First-principles data

formula	symmetry	system	method	remark	effective mass of electrons [mₑ]
Cd2 Hg1 S2 Se1	Cmc2_1, orthorhombic	-	LDA	-	0.06
chalcopyrite ZnSiAs2	I-42d	-	r2SCAN	doubtful	0.35
CaLaPTe	R3m	-	mBEEF	-	0.44
Mg1 Na4 Se8 Si2 Zn1	Amm2, orthorhombic	-	PBEsol	-	0.21
Hg1 Mg1 Se4 Zn2	Cm, monoclinic	-	vdW-DF-C09	-	0.08
MoReS4	Pm	sheet, 2 layers	HSE06+D3(BJ)	-	1.08
Ga4 S1 Se1 Si2	I-4, tetragonal	-	vdW-DF2	-	0.03
half-Heusler TiRhSb	F-43m	-	BEEF-vdW	-	0.65